DFT results

formula, space group, case, functional, interatomic distance of the most elongated Si-O neighbor pair at 38.5% applied shear strain [angstrom], interatomic distance of the most elongated Si-O neighbor pair at 42% applied shear strain [angstrom], interatomic distance of the most elongated Si-O neighbor pair at 45.5% applied shear strain [angstrom], interatomic distance of the most elongated Si-O neighbor pair at 49% applied shear strain [angstrom], interatomic distance of the most elongated Si-O neighbor pair at 52.5% applied shear strain [angstrom]
SiO2, "P41212, #92", "α-cristobalite structure, in shear on (010) along [100], other stresses relaxed", DFT (r2SCAN), 1.632, 1.637, 1.640, 1.644, 1.650